Calculated properties

PBEsol gives the band of the symmetric Al-C stretch of CH3 bonded to Al (one mode per cell) at the reacting site after the step Hf-O-H* + AlMe3 → Hf-O-AlMe2* + CH4 (earlier: HfCl4 binds at O-H and loses Cl as HCl, then H2O replaces the grafted group's Cl with OH, releasing HCl (three times)) on α-cristobalite SiO2(101) with 4.9 single silanols per nm² (1.6 nm² cell) (remark: the product may have lower forms) a mean bond length ⟨r⟩ of the stretching bonds of 1.972 Å.